Simulation summary

Compound & Symmetry & System & Functional & Remark & Result \\
\hline
Cs2CoF6 & Fm-3m, no. 225 & - & r²SCAN+U & - & isochoric specific heat at 298 K 0.432 J/(g K) \\
NaTlO2 & R-3m, no. 166 & - & r2SCAN & - & rms displacement along one axis at 298 K (Na) 0.109 Å; rms displacement along one axis at 298 K (Tl) 0.076 Å; rms displacement along one axis at 298 K (O) 0.089 Å \\
C15 EuRh2 & - & - & PBEsol & - & phonon-limited resistivity at 300 K 26 μΩ cm \\
InAl2P3 & Cc & at 300 K & r2SCAN & - & lattice thermal conductivity within one 100 nm grain (a) 7.2 W/(m K); lattice thermal conductivity within one 100 nm grain (b) 5.8 W/(m K); lattice thermal conductivity within one 100 nm grain (c) 8.4 W/(m K) \\
Zr2Pt2AlSb & I-42d, no. 122 & - & r2SCAN & - & static dielectric constant 20 \\
CuRhGeS4 & Imma, no. 74 & at 300 kelvin & r2SCAN & - & frequency below which heat is carried in 100 nm grains (50%) 74 cm-1; frequency below which heat is carried in 100 nm grains (90%) 161 cm-1 \\
CrSb2 & Pnnm & - & r2SCAN & - & rms displacement along one axis at 0 K (Cr) 0.043 Å; rms displacement along one axis at 0 K (Sb) 0.037 Å \\
Rb2WCl6 & C2/m, no. 12 & - & r²SCAN+U+rVV10 & - & vibrational free energy (50 K) 25 meV/atom; vibrational free energy (100 K) 18 meV/atom; vibrational free energy (200 K) -8 meV/atom; vibrational free energy (298 K) -45 meV/atom; vibrational free energy (600 K) -203 meV/atom; vibrational free energy (1000 K) -471 meV/atom \\
ZnGaAsS & R3m, no. 160 & - & r2SCAN & signs depend on the cell's orientation & piezoelectric stress coefficient (e15) -0.07 C/m²; piezoelectric stress coefficient (e22) -0.09 C/m²; piezoelectric stress coefficient (e31) -0.11 C/m²; piezoelectric stress coefficient (e33) 0.03 C/m² \\
orthorhombic Zr3N4 & - & at 600 kelvin & r2SCAN & - & lattice thermal conductivity 2.9 W/(m K); isotopically pure lattice thermal conductivity 2.9 W/(m K); lattice thermal conductivity in 100 nm grains 2.6 W/(m K); lattice thermal diffusivity 0.94 mm²/s; isochoric heat capacity 3.08 MJ/(m³ K); heat capacity weighted anharmonic linewidth percent of frequency 5.0 \\
CdCrO4 & Cmcm, no. 63 & n-type carriers & HSE06 + SOC & - & Seebeck coefficient at 300 K (doping 1e+18 per cm³) -651 μV/K; Seebeck coefficient at 300 K (doping 1e+19 per cm³) -453 μV/K; Seebeck coefficient at 300 K (doping 1e+20 per cm³) -259 μV/K; Seebeck coefficient at 300 K (doping 1e+21 per cm³) -106 μV/K \\
PbYCuS3 & Pnma, no. 62 & at 300 kelvin & r2SCAN & - & lattice thermal conductivity 0.69 W/(m K); isotopically pure lattice thermal conductivity 0.70 W/(m K); lattice thermal conductivity in 100 nm grains 0.66 W/(m K); lattice thermal diffusivity 0.39 mm²/s; isochoric heat capacity 1.79 MJ/(m³ K); heat capacity weighted anharmonic linewidth percent of frequency 7.0 \\
NiTaO4 & I41md, no. 109 & - & HSE06 & - & electronic permittivity 7.04; refractive index 2.65; birefringence 0.580; reflectance below the gap 0.205; electronic polarisability 10.3 Å³ per formula unit \\
Bi2S3 & R-3c, no. 167 & - & HSE06 + SOC & - & undoped conductivity over relaxation time (600 K) 0.0027 ×10¹⁸ per Ω m s; undoped conductivity over relaxation time (900 K) 0.070 ×10¹⁸ per Ω m s \\
Ag3PdF7 & Cm & - & r2SCAN & signs depend on the cell's orientation & Pockels coefficient (r42) -2.86 pm/V; Pockels coefficient (r23) -2.20 pm/V; Pockels coefficient (r11) 2.20 pm/V; Pockels coefficient (r53) 0.92 pm/V \\
RbBi2Br7 & P-1, no. 2 & - & r²SCAN and r²SCAN+rVV10 & - & highest polar longitudinal frequency 206 cm-1 \\